* Fe-Co-Ni compound Fe₆Co₅Ni in Pmmm, Zn_{Co} defect (site 3 of 3), 10% Zn doping: DFT-PBE density of states within about 0.4 eV of the Fermi level 0.877 states/eV per atom, spin polarisation near the Fermi level -63.91 %, net spin moment of the cell 49.93 μB, largest spin moment on one atom 2.786 μB
* PbSnSeTe in R3m, (11-20) surface, 4.4 Å film: DFT (LDA) calculated band gap 1.03 eV
* Zn₅MgS₃Se₃ in P3m1: DFT (LDA) calculated widest gap near the Fermi level 1.676 eV, calculated gap between filled and empty levels 1.676 eV
* WMoO₆ (tungsten molybdenum oxide) in Pmn2₁, atomically thin sheet, 2L: rev-vdW-DF2 electron affinity 7.21 eV
* B2 NiMn in Pm-3m: DFT-r2SCAN net moment 2.38 μB/atom
* lithium aluminum disulfide (LiAlS₂) in P3m1, Liᵢ⁰ defect, 36-atom supercell: DFT-PBEsol largest shift of a host atom 0.154 Å
* ZnAlInSe₄ (zinc aluminum indium selenide) in I-4: PET-OMat-S+D3(BJ) (machine-learned potential) energy of formation -0.68 eV/atom
* Ca-Bi compound CaBi₂ in Cmcm, (001) surface, 6.8 Å thin film: AM05 work function 3.63 eV
* Ta₄SiC₃ in Pm-3m: DFT-PBE calculated band gap 0.00 eV
* barium metaantimonate (BaSb₂O₆) in P-31m, Ca_{Ba} defect, 1/6 substitution: DFT-PBE lattice constant a 5.383 Å, lattice constant c 5.732 Å, mean distance from the doped site to its 6 nearest neighbours 2.603 Å, change in volume per atom -2.146 %
* MgCdSn₂O₆ (magnesium cadmium tin oxide) in R3, Oᵢ⁰ defect, 40-atom host supercell, chemical potentials taken from the elemental phases: MACE-MPA-0 (machine-learned potential) defect formation energy 1.64 eV
* Sb₂S₂Te in Cm: r2SCAN+D4 volume 27.0 Å³/atom
* antiperovskite InLa₃N, v_{In}⁰ defect, 40-atom supercell: AM05 density of states within about 0.4 eV of the Fermi level 0.713 states/eV per atom
* SnGe (tin germanide) in P3m1, with +1% equibiaxial strain applied parallel to (0001): DFT-r2SCAN calculated gap between filled and empty levels 0.000 eV
* Ag2Ti2SiGe in Pmn21: PET-OMat-S (machine-learned potential) bulk modulus 119 GPa
* ZnSb2O6 in P42/mnm, (001) surface, 18.7 Å film: DFT-PBEsol surface energy 2.09 J/m2